Simulation summary

Crystal & Space group & Theory & Net moment [μB per atom] \\
\hline
LaHfN$_{2}$ & R$\bar{3}$m & r²SCAN & 0.00 \\
Ti$_{2}$NbC$_{3}$ & P6$_{3}$/mmc & r²SCAN & 0.00 \\
Cs2CoUO6 & Immm & r2SCAN+U & 0.00 \\
Fe$_{3}$RhO$_{6}$ & R3 & r2SCAN+U & 0.50 \\
Na$_{2}$SeO$_{4}$ & Fddd & r2SCAN+rVV10 & 0.00 \\
HfZrC & C2/m & r²SCAN & 0.00 \\
Fe$_{8}$NiPd$_{3}$ & P4/mmm & r²SCAN & 2.12 \\
Y$_{2}$NbN$_{3}$ & P6$_{3}$/mmc & r²SCAN & 0.00 \\
W$_{3}$Mo & Pm$\bar{3}$n & r²SCAN & 0.00 \\
Ti$_{3}$CN & C2/m & r²SCAN & 0.00 \\
NbBi$_{2}$ & I4/mcm & r2SCAN+rVV10 & 0.00 \\
CdZnSi$_{2}$P$_{4}$ & I$\bar{4}$ & HSE & 0.00 \\
HgBe3F6 & R3m & r2SCAN+rVV10 & 0.00 \\
TeS$_{2}$ & R$\bar{3}$m & HSE06+D3 & 0.00 \\
Hf2PbC & R-3m & r²SCAN & 0.00 \\
TiWO$_{4}$ & C2/m & r2SCAN+rVV10 & 0.00 \\
In$_{5}$Mo$_{2}$S$_{4}$ & R$\bar{3}$m & r²SCAN & 0.00 \\
MgIr8Al7 & R-3m & r²SCAN & 0.00 \\
Li4Au2InSn & R3m & r²SCAN & 0.00 \\
ReSi$_{2}$ & I4/mmm & GGA-PBEsol & 0.00 \\
ThSn2N & P4/nmm & r²SCAN & 0.00 \\
In$_{6}$WO$_{12}$ & R$\bar{3}$ & r²SCAN & 0.00 \\
NbV$_{5}$Si$_{2}$ & P$\bar{4}$m2 & r²SCAN & 0.00 \\
ZrNbFeCoSnTe & R3m & r2SCAN+rVV10 & 0.00 \\